DFT results

formula, symmetry, theory, result
GaNa₂BO₄, Pc, DFT-r2SCAN, enthalpy of formation -2.19 eV atom⁻¹
AlNaB₂O₅, Cc, DFT-r2SCAN, D_calc 2.24 g/cm^3; decomposition energy (negative if stable) 56 meV atom⁻¹; cohesive energy 6.16 eV atom⁻¹
Zn₂CuCsSe₃, P4₂/mmc, DFT-HSE06, calculated smallest direct gap 1.25 eV; D_calc 5.30 g/cm^3; decomposition energy (negative if stable) 53 meV atom⁻¹
Al₃NiMg₂La₄, Immm, DFT-r2SCAN, calculated E_gap 0.00 eV
VMnO₃, P1, DFT-r2SCAN, enthalpy of formation -2.36 eV atom⁻¹
MnAgSbBr₆, Pnn2, r2SCAN+U, D_calc 4.77 g/cm^3; decomposition energy (negative if stable) 42 meV atom⁻¹
HfCu2Zn, Fm-3m, DFT-r2SCAN, D_calc 10.76 g/cm^3; cohesive energy 4.12 eV atom⁻¹; N(EF) 0.31 per eV per atom
AgMgCa, Pnma, DFT-r2SCAN, D_calc 3.84 g/cm^3; cohesive energy 2.49 eV atom⁻¹; N(EF) 0.50 per eV per atom